DFT results

1. tetragonal BaTiO3(001) thin film (space group P4mm) with platinum (001) top and bottom electrodes shorted together, 17 cation planes thick, ending in BaO, fcc Pt strained to fit the film, abrupt single-domain model, with La in place of all the outermost cations at its top interface, polarized away from the top interface, reached by spontaneous reversal from the opposite polarity: TASK on r2SCAN+rVV10 geometries (remark: not checked against measurements) out-of-plane electric field Ez inside the film (negative if antiparallel to P) 0.5 MV/cm
2. ferroelectric Pca2_1 HfO2(001) film sandwiched between Mo(110) electrodes under short-circuit conditions, 8 cation planes thick, bcc Mo strained to fit the film, abrupt single-domain model, polarization counted from cubic fluorite, with 1/2 O removed for each outermost cation at its top interface, polarized away from the top interface: TASK on r2SCAN+rVV10 geometries (remark: not checked against measurements) out-of-plane electric field Ez inside the film (negative if antiparallel to P) 4.8 MV/cm